First-principles data

When a free-standing (111) film of 5 cation layers cut from cubic P-43m ZrO2 (with 2 H2O taken up on each face per 45 Å² cell) is calculated with r2SCAN+rVV10 (remark: this method missed its lab check; the film left that phase as it relaxed, and what it became depends on the search; the bare film was held to its symmetry), the adsorption energy per H2O relative to the bare film (negative if favorable) is -1.478 eV.
We ran rev-vdW-DF2//r2SCAN+rVV10 on the reaction O-H* + Hf(OiPr)4 → O-Hf(OiPr)3* + iPrOH (Hf(OiPr)4 = tetraisopropoxohafnium) on amorphous TiO2 with 4.1 OH per nm² (1.46 nm² cell) (remark: not checked against measurements; includes a surface proton's move; one patch of a glass that a learned potential made; the path is probably at a poor site) and found that its adsorbed-product state energy with respect to the isolated reactants is -2.04 eV, its reaction energy from the separated reactants to the separated products is -1.09 eV, its ΔEr for non-interacting reactants going to non-interacting products, with the surface annealed is -1.61 eV and its desorption energy E_des of the gas-phase product is 0.95 eV.
When the etch step (*Si)2SiF2 + HCl(g) → (*Si)SiClF2 + *SiH (HCl breaking the Si-Si back bond; once the site has reacted with 1 F2) on fluorine-terminated silicon (111) with one Si-F bond per top-layer atom (cell area 1.15 nm²) is calculated with r2SCAN+rVV10 (remark: an adsorbed atom starts beneath the surface; its k-points omit Γ, so the gap may be too wide), the E_HOMO − E_vac of the slab before reaction is -6.98 eV and the lowest unoccupied level of the slab relative to the vacuum level before reaction is -5.51 eV.
When SiHN(C(CH3)(NCH(CH3)2))(CH(CH3)2)* dissociation on Si-terminated NiSi2(111) (forming SiN(C(CH3)(NCH(CH3)2))(CH(CH3)2)* + H*) is calculated with harmonic transition-state theory on rev-vdW-DF2 (remark: this method missed its lab check on barriers), the log10 kf(200 °C) in s⁻¹ is 8.7, the log10 kf(300 °C) in s⁻¹ is 9.4, the log10 kf(400 °C) in s⁻¹ is 9.9 and the log10(k_rev/s⁻¹) at 300 °C, per site at unit coverages is 8.9.
When the decomposition of the SiO adsorbate to O and Si adatoms on mixed Al/Ni-terminated NiAl(110) is calculated with harmonic transition-state theory on RPBE//rev-vdW-DF2, the log10 kf(200 °C) in s⁻¹ is 6.2, the log10 kf(300 °C) in s⁻¹ is 7.4, the log10 kf(400 °C) in s⁻¹ is 8.1, the log10(k_rev/s⁻¹) at 300 °C, per site at unit coverages is 9.9 and the log10 γ at 300 °C, γ = reaction probability per gas-surface collision is 0.0.
When the substitutional-interstitial Ag-C pair (Ag on the Cu site) in Cu in Fm-3m (108-site supercell, pair separation 2.16 Å, 4 common host neighbors, C coordinated by 5 Cu) is calculated with r2SCAN, the nearest C–Cu separation is 1.85 Å.
We ran HISS on near-interface oxygen vacancy in a-Al2O3/a-InGa3Zn2O8 (z = 4.9 Å into a-InGa3Zn2O8 (z = 0 at interface 1), bonding neighbors: 1 Ga, 1 In, 1 Zn, EF = 0 at the a-InGa3Zn2O8 VBM, O2 molecules as chemical potential reference) (remark: one site in one model; not checked against measurements) and found that its E^f (q = +1) is 0.50 eV and its E^f (q = 0) is 3.81 eV.
We ran PBE0-D3(BJ)//ωB97X-D3(BJ) on the gas-phase dissociative electron attachment e⁻ + CoCl2(NCMe) → CoCl(NCMe)⁻ (rearranged) + Cl (NCMe: acetonitrile) (remark: not checked against measurements; a ground state's spin is unsure) and found that its thermochemical threshold at 0 K is 2.66 eV.